{"compound": "ordered Mg0.5Zn0.5O", "space_group": "P3m1", "system": "ordering with P3m1 symmetry, 33% of pairs unlike", "method": "revPBE", "remark": "doubtful: it includes the strain energy of another functional's geometry", "energy relative to the P3m1 ordering with 17% unlike pairs [meV/atom]": -2.496}